reaction of the HF2⁻ anion with Hf(OH)3–OHf(OH)3 (model compound for HfO2) that cleaves the Hf–O linkage in water, 3 further explicit waters, etchant at 1 mol/L, a path on which the metal first binds the new group | ωB97M-V/SMD//B3LYP-D4 (remark: this method missed its lab check; includes the metal's uptake of water; the metal may hold too few waters; forms with a further bridge, which can be much lower, were left out) | electronic energy ΔE of the product complex referenced to the free reactants -243.6 kJ/mol
monoclinic hafnia, H-Ta pair (H_i–Ta_Hf), charge -1, spin 1/2, about C1 symmetry, nucleus: Hf with 7 O at 2.01 to 2.28 Å, 3.9 Å from the atom with the most spin | r2SCAN on HSE06 geometries (remark: hardly checked against measurements for such a metal; the isotropic part lacks core polarization) | A_iso(¹⁷⁷Hf) 6.33 MHz | ¹⁷⁷Hf dipolar HFC A_dip (A∥ = A_iso + 2A_dip) 0.36 MHz
F-covered Ru(10-10) at a coverage of 17.4 F atoms/nm², starting from the clean surface, removal of one surface atom as RuF4(g), 0.92 nm² cell | rev-vdW-DF2//r2SCAN+rVV10 (remark: not checked against measurements; a rebuilt layer, which a real surface needn't reach; an upper bound; its electronic state is in doubt; r2SCAN+rVV10's magnetism here may be an artefact) | minimum removal energy over the sites sampled, any ligands coming from the surface 1.07 eV
amorphous ternary oxide containing indium and zinc in a mole ratio of 1 to 1, O atom (of a hydroxyl; neighbours In at 2.11 Å (which has 5 O), In at 2.28 Å (5 O), In at 2.36 Å (5 O); H at 1.009 Å; 1.01 Å from the defect) at an O vacancy holding two H (charge +2; as one H on metal and a hydroxyl; the missing O was bonded to 3 In; nearest metals In at 1.9 Å, In at 2.3 Å, In at 2.7 Å, Zn at 3.3 Å and Zn at 3.4 Å) | HSE06 ΔSCF on r2SCAN geometries (remark: a learned potential made the glass; includes a lasting rearrangement of the glass; without the cell's charged background, about 0.2 eV higher per unit of positive charge) | core-electron binding energy shift ΔCEBE of O 1s from the O mean in the defect-free film 1.65 eV
otherwise bare Si(001)-2×1, band of the bend of SiH bonded to three Si (2 modes per cell) at the reacting site before the step Br* + H* → HBr(g) (at the two atoms of one dimer (Si-Br and Si-H)), 2.4 nm² cell | rev-vdW-DF2 (remark: not checked against measurements) | per-cell infrared absorption intensity for light polarized normal to the surface 0.0 km/mol
wet-etch step in which aqueous F⁻ together with NH4⁺ breaks the Si-N bond of Si(CH2SiH3)(OH)2-NHSiH3 (cluster model for SiCN), 3 further explicit waters, etchant at 1 mol/L, its parts already together, associative path | ωB97M-V/C-PCM//B3LYP-D4 (remark: this method missed its lab check) | ΔG(separated reactants → product complex) at 25 °C -2.5 kJ/mol
amorphous 1:3:6 indium-gallium-zinc oxide, Zn atom (bonded to 5 O; 3.27 Å from the defect) at interstitial H (charge +1; as a hydroxyl; nearest metals Ga at 2.4 Å, Zn at 2.6 Å, Zn at 2.6 Å, Ga at 2.8 Å and Zn at 3.1 Å) | LAK on r2SCAN geometries (remark: such values missed their lab check; a learned potential made the glass) | nuclear quadrupole coupling constant C_Q of ⁶⁷Zn 11.6 MHz
gaseous 4-CF3C6H4NH2, name: 4-(trifluoromethyl)aniline | binary-encounter-Bethe (BEB) theory on G0W0 levels//ωB97X-D3(BJ) (remark: not checked against measurements) | position of the maximum in the electron ionisation cross-section 86 eV
bare Cu(111), C atom (in C2H5; bonded to 2 H and C, and to 3 Cu of the surface) of the adsorbed product of the step ZnEt* → Zn* + Et* (earlier: ZnEt2 dissociates at its bond to Et), coverage 1.14 per nm² | r2SCAN+rVV10 (remark: the product may have lower forms) | C-H bond distance 1.11 Å | bond length d(C-C) 1.54 Å | minimum C–Cu bond distance to the substrate 2.16 Å | longest C–Cu bond length to the surface 2.35 Å | vertical offset Δz from the highest non-H atom of the pre-adsorption surface 1.8 Å
SiOC(CH3)(CHC(CH3)(O)) on CoSi2(110), mixed Co/Si termination | rev-vdW-DF2 | nearest surface Co distance from adsorbate C 2.11 Å | nearest surface Si distance from adsorbate O 1.69 Å | nearest surface Co distance from adsorbate Si 2.44 Å | shortest adsorbate-surface Si-Si bond length 2.58 Å | r_max(C–C), adsorbate-internal bonds 1.53 Å | longest C-O bond length in the adsorbate 1.47 Å
Ga vacancy (V_Ga) near the heterojunction of pseudomorphic Al0.25Ga0.75N with GaN(0001), 4.2 Å into the Al0.25Ga0.75N from interface 1, the Ga face, (0001), of GaN against Al0.25Ga0.75N, at a site bonded to 4 N, Fermi level at the VBM of GaN, against α-Ga | r²SCAN (remark: one site in one model; not checked against measurements) | E_form(q = 0) 7.44 eV | E_form(q = -1) 8.38 eV | E_form(q = -2) 9.69 eV | E_form(q = -3) 11.38 eV
titanium carbide (space group Fm-3m, No. 225), vacancy-mediated Fe diffusion, on Ti's site, paired with a vacancy of Ti | RPBE on r2SCAN geometries (remark: the same calculation in r2SCAN missed its lab check; an upper bound; a lower path may be missing) | Q at fixed vacancy concentration 5.05 eV
HZO (space group Pc, No. 7), vacancy-Y pair (V_O–Y_Zr), an ordered alloy, in its lowest form at each charge | r²SCAN (remark: the supercell may bias an open shell's anisotropy; not checked against measurements) | algebraically smallest eigenvalue of Pij, the elastic dipole tensor, in the 0 charge state (positive if the crystal expands) 3.2 eV | median of the three elastic dipole tensor eigenvalues for the defect with charge 0 (positive when the crystal tends to expand) 4.4 eV | elastic dipole tensor, max. principal value (q = 0, > 0 for expansion) 7.0 eV
HfO2 on (001) silicon, Si atom (bonded to 3 Si at 2.35 to 2.43 Å and 1 Hf at 3.15 Å; 0.0 Å from the defect's centre; 0.3 Å into the Si from the interface) at a Si dangling bond (backed by three Si) (charge -1; 0.3 Å into the Si from the interface) in a stack | r2SCAN ΔSCF on HSE06 geometries (remark: atoms' shifts narrowly missed their lab check; one small model of the interface; the frozen core made Si's shifts 12% too large in test molecules) | change in the same atom's Si 2p binding energy on introducing the defect -1.14 eV
MoP (space group P-6m2), Ge migration by the vacancy mechanism, on P's site, paired with a vacancy of P, rich limits set by the pure elements or spontaneous vacancies, ignoring other compounds | RPBE on r2SCAN geometries (remark: the same calculation in r2SCAN missed its lab check; diffusion in real samples may be far faster) | activation energy of diffusion with equilibrium vacancies, Mo-rich 3.33 eV | activation energy of diffusion with equilibrium vacancies, P-rich 4.58 eV
nickel disilicide (space group Fm-3m, No. 225), freestanding 1.24 nm (111) film, 12 atomic layers, both faces Si-terminated and cut 0.78 Å above the next Ni layer, with 8 N atoms/nm² adsorbed in an ordered layer on the top face | r²SCAN (remark: the adsorbed layer is unstable against desorbing as molecules) | DOS at EF per conductor atom 0.207 states/(eV atom)
amorphous 1:3:2 indium-gallium-zinc oxide, Zn atom (bonded to 4 O at 1.94 to 2.06 Å), defect-free, quenched sample 8 | HSE06 on r2SCAN geometries (remark: such values missed their lab check; a learned potential made the glass) | nuclear quadrupole coupling constant C_Q of ⁶⁷Zn -19.1 MHz
elementary step W(CH3)6* → W(CH2)(CH3)5* + H* on tetragonal WSi2(112) (Si termination) with CH3 pre-adsorbed at 4.8 per nm², 1.24 nm² cell | harmonic transition-state theory on RPBE//rev-vdW-DF2 (remark: a lower path, on which other bonds change too, may exist; may be too fast, as any rise to the separated fragments isn't counted) | log10 of the reactive uptake coefficient at 300 °C, excluding site blocking by the layer -30.2
amorphous ternary oxide containing indium and zinc in a mole ratio of 1 to 5, Zn atom (neighbours O at 1.98, 1.98 and 2.00 Å; H at 1.69 Å; nearest metal Zn at 2.92 Å; 1.69 Å from the defect) at an O vacancy holding two H (charge +2; as one H on metal and a hydroxyl; the missing O was bonded to 2 In and 2 Zn; nearest metals Zn at 1.9 Å, Zn at 1.9 Å, In at 2.6 Å, In at 2.9 Å and Zn at 3.3 Å) | LAK on r2SCAN geometries (remark: such values missed their lab check; a learned potential made the glass) | nuclear quadrupole coupling constant C_Q of ⁶⁷Zn 6.6 MHz | ηQ 0.30
an O vacancy with added N near the interface of amorphous HfO2 on amorphous In3GaZn2O8, 0.1 Å into the amorphous HfO2 from interface 1 | r²SCAN (remark: one site in one model; a lower state of another sort isn't counted; a lower structure may be missing; includes a wider rearrangement of the stack; not checked against measurements) | nitrogen binding energy (positive when bound, relative to the free atom) for EF at the top of the valence band of amorphous In3GaZn2O8 3.77 eV
amorphous 3:2:1 indium-gallium-zinc oxide, O atom (bonded to 2 In, 1 Ga and 1 Zn at 2.01 to 2.19 Å), defect-free, quenched sample 5 | r²SCAN (remark: such values missed their lab check; a learned potential made the glass) | ¹⁷O QCC (C_Q) -2.90 MHz | ηQ 0.48
amorphous Ga-Zn oxide (Ga:Zn = 1:1), O atom (bonded to 4 Zn; 2.71 Å from the defect) at interstitial H (charge -1; as H on metal; nearest metals Zn at 1.7 Å, Ga at 1.8 Å, Zn at 3.1 Å, Zn at 3.2 Å and Ga at 3.2 Å) | r²SCAN (remark: not checked against measurements; a learned potential made the glass; usually not the lowest form at this charge; without the cell's charged background, about 0.2 eV higher per unit of positive charge; with the core hole its sign may differ) | initial-state O 1s core-level shift (CLS) from the mean O binding energy in the defect-free film -0.19 eV | initial-state chemical shift of the O 1s XPS binding energy from the same atom's defect-free value -0.33 eV
4H-silicon carbide, O-Be pair (O_i–Be_Si), in its lowest form at each charge | HSE (remark: not checked against measurements) | formation energy change ΔE_form of the defect in charge state 0 for a -1.5% hydrostatic change in cell volume 101 meV | formation energy change ΔE_form of the defect in charge state 0 for a +1.5% hydrostatic change in cell volume -101 meV | formation enthalpy change of the defect in charge state 0 with -2% equibiaxial strain in the (001) plane 129 meV | formation enthalpy change of the defect in charge state 0 with +2% equibiaxial strain in the (001) plane -152 meV | change in defect formation energy at -1% strain under uniaxial stress along [100] for charge state 0, most favorable orientation -130 meV | change in defect formation energy at +1% strain under uniaxial stress along [100] for charge state 0, most favorable orientation -109 meV
product-complex minimum on the gas-phase potential energy surface for the protolysis WOCl3F + HCl → WOCl4 + HF, singlet | PBE0-D3(BJ)//ωB97X-D3(BJ) (remark: not checked against measurements) | enthalpy at 298 K with respect to the infinitely separated reactants -7.5 kJ/mol
otherwise unpassivated InN(10-10) surface, reaction AlCl3(g) + NH2* → NH(AlCl2)* + HCl(g) (exchange with a surface group; the two bonds swap partners) at a surface In atom, a neighbouring N bears H, 1.61 nm² cell | HSE06-D3(BJ)//r2SCAN+rVV10 (remark: not checked against measurements; a higher saddle may lie on the way; other bonds change too; the surface rearranged as it relaxed) | reaction barrier starting from an intermediate, E_act 2.07 eV | TS energy vs. separated reactants -2.61 eV | ΔE‡_rev (referenced to an intermediate) 1.97 eV | energetic span δE, max(Ej − Ei) with state j after state i, desorption included 2.82 eV
Si dangling bond back-bonded to two C and one O near the SiO2/3C-SiC(001) interface, 0.8 Å into the 3C-SiC from interface 1, total charge 0, reaction: Si• + H2 → Si-H + H | LC-ωPBE (remark: one path at one site in one model; may include a change elsewhere in the stack; the same calculation in HSE06 missed its lab check) | ETS − E(DB⁰) − E(H2, gas) 1.58 eV | reaction energy for infinitely separated reactants and products 0.99 eV
reaction Ni(dmap)2* → Ni(CH3N(CH3)CH2C(CH3)O)(dmap)* + H* on Ni(111), dmap: 1-dimethylamino-2-propoxide | rev-vdW-DF2 (remark: this method missed its lab check) | intrinsic activation energy of the surface step, from the adsorbed reactant 0.79 eV | ETS relative to the gas-phase reactant -1.49 eV
a Ge vacancy near the interface of SiO2 on Si0.75Ge0.25(110) strained to Si, 4.8 Å into the Si0.75Ge0.25 from interface 1, at a site bonded to 1 Ge + 3 Si | HSE (remark: one site in one model; the defect moves or rebonds away from this site; its rebonding leaves an atom further out short of a bond; this method missed its lab check) | Fermi contact coupling of 29Si at the atom carrying the most spin, charge state -3 -440.8 MHz
an extra Ag atom in amorphous InGaZnO4, charge +1, Fermi level at mid-gap, mean over cells' lowest sites | r²SCAN (remark: not checked against measurements; a learned potential made the glass) | solution energy relative to bulk Ag 0.08 eV | E_sol (ref. free Ag atom) -2.79 eV
zinc-blende gallium phosphide (space group F-43m, No. 216), Ru on the Ga site, charge -1, spin 1, about C3v symmetry, nucleus: P with 1 Ru at 2.30 Å and 3 Ga at 2.33 to 2.37 Å, 2.3 Å from the atom with the most spin, mean of 3 alike | r2SCAN on HSE06 geometries (remark: the ground state is unsure; the isotropic part lacks core polarization) | A_iso(³¹P) 55.5 MHz | anisotropic part of the ³¹P hyperfine tensor, (A∥ − a_iso)/2 11.3 MHz
bare W(110), ordered monolayer of the phosphonic acid C7H9O3P (R-PO(OH)2 → RPO3H* + ½ H2, R = benzyl), 3.54 molecules per nm², 1 per cell | optB88-vdW on rev-vdW-DF2 geometries (remark: this kind of calculation missed its lab check; such changes were mostly too negative; noisy by about 0.05 eV) | ΔΦ -2.53 eV
thallium-doped GaP (F-43m) with a dopant concentration of 7.7×10²⁰ atoms/cm³ (3.12% of the gallium replaced), periodic array of neutral dopants, at the undoped r2SCAN lattice, no spin-orbit coupling | LAK on r2SCAN geometries (remark: not checked against measurements) | free-carrier-to-dopant ratio n_free/N_dop (carriers in host bands) 0.00